Cu2MgGeSe4 in I-4 by DFT-r2SCAN -> harmonic average of the effective mass of holes over crystal directions 0.298 mₑ
Al2InP2N in Imm2 by DFT-PBEsol (remark: doubtful) -> harmonic average of the effective mass of holes over crystal directions 0.501 mₑ
Sr2SeH2 in I4/mmm by DFT-PBEsol (remark: doubtful) -> harmonic average of the effective mass of holes over crystal directions 0.888 mₑ
Ag2MgGeSSe3 in Cm by HLE17 (remark: doubtful) -> harmonic average of the effective mass of holes over crystal directions 0.524 mₑ
Sb3AsO4F4 in P1 by r²SCAN+D3(BJ)-ATM -> harmonic average of the effective mass of holes over crystal directions 1.335 mₑ
Cs2PdH6 in Fm-3m by DFT-PBEsol (remark: doubtful) -> harmonic average of the effective mass of holes over crystal directions 1.780 mₑ
PbRaSO6 in P312 by mTASK (remark: doubtful) -> harmonic average of the effective mass of holes over crystal directions 4.621 mₑ
Cu2InAlSe3S in P1 by DFT-r2SCAN -> harmonic average of the effective mass of holes over crystal directions 0.433 mₑ, maximum phonon frequency at Γ (simulation cell) 402.7 cm^-1, mixing energy relative to Cu2InAlS4 and Cu2InAlSe4 in the I-4 structure 2.983 meV/atom